First-principles data

[GGA-PBE] BiFe2AlO6 (R3), biaxial ε_∥ = -1.6%, (0001) plane (remark: doubtful): calculated direct gap E_g,dir = 0.729 eV
[HSE06 hybrid DFT] Sc2InAlN4 (P4/mmm), on the lattice of Sc2GaAlN4: calculated direct gap E_g,dir = 1.866 eV
[HSE06@PBE] SnSi3 (P-4m2), +1.5% axial strain in the [110] direction: calculated direct gap E_g,dir = 0.959 eV
[HSE06@PBE] CSi2N4 (P21/m): calculated direct gap E_g,dir = 3.952 eV